First-principles data

GeSb2Te4 [R-3m, no. 166], neutral tellurium antisite on the antimony site, 28-atom cell, from the pure elements / PET-OMat-S (machine-learned potential) / defect formation energy -0.14 eV
FeCo [Pm-3m, no. 221] / DFT-PBEsol (remark: doubtful) / D(E) averaged from about 0.4 eV below to about 0.4 eV above E_F 0.740 states/eV per atom / spin polarization ratio near the Fermi energy -56.41 %
InGaAs2 [P3m1, no. 156] / DFT-HSE06 / calculated width of the largest electronic gap close to E_F 0.562 eV / calculated energy of the lowest unoccupied state relative to the highest occupied state 0.562 eV; vs measured: Ga0.5In0.5As (alloy, F-43m): band gap = 0.75 eV
(0 1 0) FeCoNi surface [Imm2, no. 44], 3.5 Å film / DFT-PBEsol / specific surface energy 2.77 J/m²
Al2SiO5 [Pnnm], Ge substituting for Al (6-fold site), 1 in 8 / DFT-PBEsol / calculated width of the largest electronic gap close to E_F 2.653 eV / calculated energy of the lowest unoccupied state relative to the highest occupied state 0.000 eV; vs measured: undoped Al2SiO5 (andalusite, Pnnm): band gap = 9.2 eV (300 K, normal-incidence specular reflectance)
In3Al2NAs4 [R3m, no. 160] / PET-OMAD-S (machine-learned potential) / formation energy from the elements -0.13 eV per atom
WAu7 [Im-3m] / EAM (force field) / V/N 17.3 A^3/atom
NaLiVBiO6 [R3, no. 146] / AM05 (remark: doubtful) / hole effective mass m_h* harmonically averaged over directions 1.964 m0